DFT results

Ba10Cu5O17 (space group P-1, no. 2) | DFT (r2SCAN) | elastic constant (C44): 44.2 GPa | elastic constant (C55): 34.5 GPa | elastic constant (C66): 35.3 GPa | elastic constant (C14): 9.0 GPa | elastic constant (C15): 6.7 GPa | elastic constant (C16): -5.8 GPa
Ba4ZnTiTa2O12 (space group I41/amd) | DFT (r2SCAN) | r2SCAN gap without the coupling: 2.55 eV